When hydrogen interstitial near the heterointerface of an amorphous HfO2 film on amorphous In2O3 (distance to interface 1 = 4.9 Å, in a-In2O3, CN(O) = 1 at q = +1, CN(In) = 1 at q = -1) is calculated with HISS (remark: one site in one model; shallow levels aren't counted), the stable charge state across the a-In2O3 band gap is 1 e.